Ag2InBS4 (I-4, #82)
functional: DFT (r2SCAN)
B–S nearest-neighbor distance: 1.94 Å
In–S nearest-neighbor distance: 2.48 Å
Ag–S nearest-neighbor distance: 2.52 Å